Computed values

| Formula | Space group | System | Functional | N(E) within ~0.2 eV of EF [states/eV per atom] |
|---|---|---|---|---|
| InAl3PBi3 | Pmm2 | same cell size and shape as InGa3PBi3 | PBEsol | 0.075 |
| ordered BaSi0.25Ge0.75 | Cm | - | rev-vdW-DF2 | 0.352 |